{"compound": "atomic boron adsorbed on tungsten (110)", "method": "rev-vdW-DF2", "net charge of the adsorbed species by Bader analysis [e]": -0.75, "work function change upon adsorption at one adsorbate per 1.14 nm² [eV]": 0.10, "top harmonic vibrational frequency of the adsorbed species [1/cm]": 620}
{"compound": "α-quartz silicon(IV) oxide", "system": "vacancy–Mg complex (V_O–Mg_Si), charge -1, spin 1/2, about C1 symmetry, nucleus: Mg with 3 O at 1.82 to 1.85 Å, part of the defect, 3.22 Å from the atom with the most spin", "method": "HSE06", "e²qQ/h for ²⁵Mg [MHz]": 31.6, "asymmetry parameter η": 0.07, "∫(ρ↑ − ρ↓) dV over the atom's Voronoi cell [electrons]": 0.084, "net s-electron spin within the atom's projector augmented-wave sphere [electrons]": 0.001, "site-projected net spin of p character (PAW sphere) [electrons]": 0.003, "d contribution to the site's PAW-sphere spin magnetisation [electrons]": 0.002}
{"compound": "SiO2 on Si0.5Ge0.5(001) strained to Si", "system": "Si dangling bond (backed by two Si and one Ge, a model of the Pb1 centre) near the interface, 1.0 Å into the Si0.5Ge0.5 from interface 1, Fermi level at the VBM of Si0.5Ge0.5, against H2 molecules", "method": "r²SCAN", "remark": "one site in one model; not checked against measurements", "formation energy in charge state 0, referenced to the H-passivated site [eV]": 0.99, "formation energy in charge state -1, referenced to the H-passivated site [eV]": 1.30}
{"compound": "bare Ru(0001)", "system": "reaction BuNH2 → C4H10N* + H* (by C-H scission; BuNH2 = butylamine), 1.01 nm² cell", "method": "optB88-vdW//r²SCAN+rVV10", "remark": "not checked against measurements", "reaction energy from the separated reactants to the adsorbed products [eV]": -1.63}
{"compound": "oxygen–gallium neutral-atom pair in isolation", "system": "lowest-energy state found, with respect to the isolated atoms", "method": "scalar-relativistic r²SCAN", "remark": "not checked against measurements", "interatomic potential at 1.5 Å [eV]": -3.722}
{"compound": "the gas-phase dissociation BHMeCl → BMeCl + H", "method": "PBE0-D3(BJ)//ωB97X-D3(BJ)", "remark": "not checked against measurements", "dissociation energy at 0 K [eV]": 4.25}
{"compound": "β-Si3N4(0001) with 6.0 OH and 6.0 NH per nm²", "system": "reaction N-H* + Hf(OiPr)4 → N-Hf(OiPr)3* + iPrOH (Hf(OiPr)4 = tetraisopropoxohafnium), 1.50 nm² cell", "method": "ωB97M-V//r²SCAN+rVV10", "remark": "r2SCAN+rVV10 missed its lab check on barriers; a lower path may exist; the slab has a lower form", "activation barrier from the adsorbed state [eV]": 1.21, "TS energy relative to separated reactants [eV]": -0.60}
{"compound": "aluminium", "space_group": "Fm-3m, No. 225", "system": "compressive loading in the [110] direction, uniaxial stress state", "method": "r²SCAN", "remark": "past the first instability in r2SCAN", "min. phonon freq. (14% compressive strain, small-supercell q-points, excl. Γ acoustic modes, imaginary if < 0) [THz]": -2.06, "min. phonon freq. (16% compressive strain, small-supercell q-points, excl. Γ acoustic modes, imaginary if < 0) [THz]": -3.60, "min. phonon freq. (25% compressive strain, small-supercell q-points, excl. Γ acoustic modes, imaginary if < 0) [THz]": -8.84}
{"compound": "parallel bilayer of MoSe2 on WSe2 with its upper layer shifted 1/6 of the cell's long diagonal from AbA AbA stacking", "system": "sites lettered from the bottom, anions in capitals, strained to a common lattice, AbA BcB is at 1/3", "method": "r²SCAN+rVV10", "remark": "not checked against measurements", "total energy minus that of the AbA BcB stacking sequence [meV per unit cell]": 44.62, "vertical distance between the nearest atomic planes of adjacent layers [Å]": 3.616, "potential step ΔV (upper minus lower vacuum) [mV]": -31.4}
{"compound": "cyclo-C(CH2CH3)CH2CH2CH2CH adsorbed on the Ni/Si-terminated NiSi(111) surface", "method": "rev-vdW-DF2", "remark": "this method missed its lab check", "adsorption energy E_ads (negative = bound) [eV]": -1.64, "energy of formation from CH4(g) and H2(g) [eV]": 4.24}
{"compound": "trigonal tellurium", "system": "As in an interstitial position", "method": "r²SCAN+rVV10", "remark": "the spin is unsure; a lower state may be missing", "no. of unpaired electrons for defect charge +3": 0.0, "no. of unpaired electrons for defect charge +1": 0.0, "no. of unpaired electrons for defect charge 0": 1, "no. of unpaired electrons for defect charge -1": 0.0, "local magnetic moment on the As atom in charge state 0, within its PAW sphere [μ_B]": 0.12}
{"compound": "a free-standing (011) film of 3 cation layers cut from polar orthorhombic (Pca21) ZrO2", "system": "polar axis c, bare, faces named by its polarization as cut", "method": "r²SCAN+rVV10", "remark": "not checked against measurements; the film left that phase as it relaxed, and what it became depends on the search; the k-mesh can miss a band edge", "ionization potential E_vac − E_VBM at the positively polarized surface [eV]": 6.24, "ionization energy (IE) at the face with negative polarization charge [eV]": 7.57, "EA (positive polar face) [eV]": 2.22, "electron affinity of the negative polar surface [eV]": 3.55, "calculated E_gap (counting any surface states) [eV]": 4.02}
{"compound": "gaseous In(SiCl3)Cl2", "system": "name: dichloro(trichlorosilyl)indium", "method": "ωB97M-V without VV10//ωB97X-D3(BJ)", "remark": "not checked against measurements", "mean static electronic polarizability ⟨α⟩ [Å3]": 19.7}
{"compound": "AlN(0001) with every outermost Al atom capped, 75% by NH2 and 25% by NH3", "system": "reaction N-H* + MoO2Br2 → N-MoOBr2(OH)*, cell footprint 1.00 nm²", "method": "r²SCAN+rVV10", "remark": "other bonds change too; the polar slab has an unscreened field", "H–O separation at the saddle point for the bond that forms [Å]": 1.16, "Mo–N separation at the saddle point for the bond that forms [Å]": 1.78, "d_TS(N–H) of the bond cleaved in the reaction [Å]": 1.32, "lower limit of the transition-state imaginary frequency [1/cm]": 499}
{"compound": "Al(N(CH3)2)2Br adsorbed on Al-terminated γ-TiAl(110)", "method": "detailed balance with unit sticking on r²SCAN+rVV10//rev-vdW-DF2", "remark": "the same calculation in rev-vdW-DF2 missed its lab check on binding energies; the slab's lower magnetic state isn't used", "log10 k_des (s⁻¹) at 200 °C": -11.9, "log10 k_des (s⁻¹) at 300 °C": -6.4, "log10 k_des (s⁻¹) at 400 °C": -2.5}
{"compound": "gaseous MoCl(CO)3⁺", "system": "cation of: tricarbonylchloromolybdenum", "method": "ωB97M-V//ωB97X-D3(BJ)", "spin multiplicity of the ground state": 3}